Computed values

crystal	symmetry	system	theory	remark	result
Al$_{2}$O$_{3}$ on In$_{3}$GaZn$_{2}$O$_{8}$ (both amorphous)	-	In atom (bonded to 5 O at 2.04 to 2.48 Å; 4.1 Å from the defect's centre; 1.1 Å into the amorphous In3GaZn2O8 from the interface) at an O vacancy with added H (charge +3; 1.2 Å into the amorphous In3GaZn2O8 from the interface) in a stack	r²SCAN ΔSCF on HSE06 geometries	atoms' shifts narrowly missed their lab check; one small model of the interface; includes a wider rearrangement of the stack; atoms move off their sites; the passivant doesn't stay bonded at the defect; a final state kept from drawing electrons into an empty level	core-level In 3d binding-energy shift (relative to the mean line inside the amorphous In3GaZn2O8 without the defect) 1.20 eV
carbon	No. 227	substitutional Mg impurity, μ$_{tot}$(q = 0) = 2 μB, μ$_{tot}$(q = -1) = 1 μB	DD-r²SCAN	such values missed their lab check	vertical emission energy if radiative (electron capture at charge 0) 3.19 eV; vertical photoionization energy (electron release from charge -1) 3.50 eV; vertical emission energy if radiative (hole capture at charge -1) 2.09 eV; vertical photoionization energy (hole release from charge 0) 2.40 eV
the reaction CoH* → Co* + H* on Co/Si-terminated CoSi2(110)	-	-	harmonic transition-state theory on r²SCAN+rVV10//rev-vdW-DF2	the same calculation in rev-vdW-DF2 missed its lab check on barriers	log10 of the forward rate constant in s⁻¹ (200 °C) 9.8; log10 of the forward rate constant in s⁻¹ (300 °C) 10.3; log10 of the forward rate constant in s⁻¹ (400 °C) 10.7; log10 of the backward rate constant in s⁻¹ (300 °C, per site at unit coverages) 9.1
beta-gallium(III) oxide	-	complex of a Ca dopant on a Ga site and a Fe dopant on a Ga site, charge +1, spin 3/2, on the Ga site with 6 O at a mean 2.00 Å and the Ga site with 6 O at a mean 2.00 Å, about C1 symmetry, nucleus: O with 1 Fe at 1.74 Å, 1 Ga at 1.92 Å and 1 Ca at 2.28 Å, 1.74 Å from the atom with the most spin	PBEsol on HSE06 geometries	the ground state is unsure	isotropic ¹⁷O hyperfine coupling a -6.99 MHz; axial ¹⁷O hyperfine coupling b (A∥ = a + 2b) 8.99 MHz; quadrupole coupling eQVzz/h of ¹⁷O -5.36 MHz; net spin on the atom (in its Voronoi cell) 0.299 electrons